| crystal | space group | case | experimental value | functional | remark | result |
|---|---|---|---|---|---|---|
| trigonal Ti3ZrNb2N6 | P3m1, #156 | - | - | r2SCAN+rVV10 | - | density of states within about 0.4 eV of the Fermi level 0.409 states/eV per atom |
| tetragonal BaTiO3 | P4mm, #99 | +1.6% [001] uniaxial strain, lateral dimensions fixed | BaTiO3 (P4mm): band gap = 3.3 eV (n-type) | GW (G0W0 from PBE) | - | theoretical band gap 3.3 eV |
| tetragonal La4AgHgCu2Sb8 | I-42m, #121 | under uniaxial strain of -1% in the [001] direction | - | PET-MAD-S 1.6 (machine-learned potential) | - | volume 26 Å³/atom |
| hexagonal K2Be2AsSb | P-6m2, #187 | - | - | DFT (LDA) | doubtful | shear modulus (Hill average) 32.45 GPa; Young's modulus (Hill average) 78.30 GPa; elastic constant C11 120.3 GPa; elastic constant C12 32.71 GPa; elastic constant C13 13.28 GPa; elastic constant C33 65.08 GPa |
| tetragonal RuCoAl2 | I4/mmm, #139 | - | - | PW91 | - | density of states within about 0.2 eV of the Fermi level 0.536 states/eV per atom |
| hexagonal InS | P63/mmc, #194 | NiAs-type starting geometry | - | r2SCAN+D3(BJ) | - | density of states within about 0.2 eV of the Fermi level 0.326 states/eV per atom; mean Fermi velocity 7.497 10⁵ m/s |
| rhombohedral AgPO3 | R3m, #160 | - | - | GW (G0W0 from PBE) | - | theoretical band gap 3.3 eV |
| tetragonal PbSn4Te5 | I4/mmm, #139 | - | - | optB86b-vdW | - | formation energy -0.3 eV/atom |
| Sb2O2ClBr | - | nanosheet, +4.8% in-plane uniaxial strain perpendicular to the shortest lattice vector, other dimensions fixed | - | DFT-PBEsol | - | ionization potential 6.7 eV |
| orthorhombic Mn2RhC2 | Cmcm, #63 | - | - | DFT-PBE | - | magnetic moment 1.1 μB/atom |
| ZrTe2 | P-3m1 | - | - | r2SCAN+rVV10 | - | density of states within about 0.2 eV of the Fermi level 0.278 states/eV per atom; mean Fermi velocity 5.206 10⁵ m/s |
| orthorhombic Co2Ti4Si2Ge3 | Ibam, #72 | - | - | DFT-PBE | - | largest spin moment on one atom 0.000 μB |
| Cd3Zn2S5 | R3m | - | - | DFT-PBE | - | hole mass (harmonic mean over directions) 0.376 m_e |
| CsLi6BiO6 | R-3m | - | - | DFT-PBE | - | lowest optical phonon at the zone centre (negative if imaginary) 86.83 cm⁻¹; mean electronic relative permittivity 4.123; long-wavelength refractive index (mean over directions) 2.030 |
| trigonal HfZr2TaN4 | P3m1, #156 | -1.5% (0001) biaxial strain | - | PET-OMAD-S (machine-learned potential) | - | volume 11 Å³/atom |
| hexagonal Fe2H3P3O9 | P63/m, #176 | - | - | DFT-PBE | not the ground state | electron effective mass 3.17 m_e |
| full-Heusler Co2ZrGa | Fm-3m, #225 | - | - | DFT-PBEsol | - | bulk modulus 183 GPa |
| half-Heusler MgAuSn | F-43m | - | - | PET-OMAD-S (machine-learned potential) | - | bulk modulus 72 GPa |
| rhombohedral BiAl3O6 | R3, #146 | - | - | DFT (LDA) | - | hole mass (harmonic mean over directions) 1.643 m_e |
| dhcp Au | - | under uniaxial strain of +1.5% in the [0001] direction | - | DFT-PBEsol | - | mean transverse strain -0.554 % |
| trigonal LaYO3 | P3m1, #156 | - | - | SevenNet-l3i5 (machine-learned potential) | - | volume 15 Å³/atom |
| WMoS2Se2 | P-6m2 | - | - | PBE+D3(BJ) | - | lattice constant a 3.211 Å; lattice constant c 12.46 Å; density 7.492 g/cm³; mean distance to the nearest neighbour 2.467 Å; shortest distance from S to its first shell of neighbours 2.420 Å; longest distance from S to its first shell of neighbours 2.420 Å |
| C11b NbSi2 | I4/mmm, #139 | - | - | DFT-PBEsol | - | density of states within about 0.2 eV of the Fermi level 0.311 states/eV per atom; mean Fermi velocity 6.808 10⁵ m/s |
| VNbTe4 | - | nanosheet | - | DFT (LDA) | doubtful | density of states within about 0.2 eV of the Fermi level 0.883 states/eV per atom |
| tetragonal YAl7N8 | P4/mmm, #123 | at a pressure of 3 GPa | - | DFT-PBEsol | - | volume 9 Å³/atom |
| monoclinic ordered CdS0.5Se0.5 | Cm, #8 | - | - | DFT-r2SCAN | - | lattice constant a 15.71 Å; lattice constant b 4.254 Å; lattice constant c 10.12 Å; density 5.133 g/cm³; mean distance to the nearest neighbour 2.577 Å |
| orthorhombic Ti5Nb | Pmmm, #47 | +2.4% (010) biaxial strain | - | LDA (VWN) | - | density of states within about 0.2 eV of the Fermi level 1.943 states/eV per atom |
| tetragonal HfO2 | - | -3.6% (100) biaxial strain | - | DFT-PBEsol | - | energy relative to the unstrained cell 32.27 meV/atom; mean in-plane stress, positive in tension -13.89 GPa |
| tetragonal TiCo2Al2 | I4/mmm, #139 | - | - | PET-OMat-S (machine-learned potential) | without LO-TO splitting | highest zone-center phonon 319 cm-1 |
| cubic perovskite LaAlO3 | - | under uniaxial strain of +3% in the [110] direction | - | WC | - | hole mass (harmonic mean over directions) 0.914 m_e |
| monoclinic Hf5Zr2C7 | C2/m, #12 | -2% (100) biaxial strain | - | DFT-PBEsol | - | lattice constant a 10.97 Å; lattice constant b 3.204 Å; lattice constant c 9.613 Å; density 11.45 g/cm³; mean distance to the nearest neighbour 2.270 Å; shortest distance from Zr to its first shell of neighbours 2.285 Å |
| orthorhombic WTiS4 | Imma, #74 | at a pressure of 15 GPa | - | DFT-r2SCAN | - | longest distance from S to its first shell of neighbours 2.373 Å; change in volume -14.87 % |